Computed values

β-Si3N4(0001) precovered with 6.0 F nm⁻² and 6.0 NH nm⁻², with a further 2.7 HF nm⁻² adsorbed (lateral cell area of 1.50 nm²) was studied in r²SCAN+rVV10 (remark: a rebuilt layer, which a real surface needn't reach; from a provisional projection), where its initial mean ICOHP of intact Si–N backbonds, surface Si later bonded to 1 added F equals -8.06 eV and its mean ICOHP of the intact Si–N back bonds after modification, for surface Si bonded to 1 added F equals -8.34 eV.
originally bare AlN(10-10) in which 2.2 N per nm² were replaced by 3 Cl apiece (lateral cell area of 0.93 nm²) was studied in r²SCAN+rVV10 (remark: from a provisional projection), where its initial mean ICOHP of intact Al–N backbonds, surface Al later bonded to 1 added Cl equals -6.07 eV and its mean ICOHP of the intact Al–N back bonds after modification, for surface Al bonded to 1 added Cl equals -5.66 eV.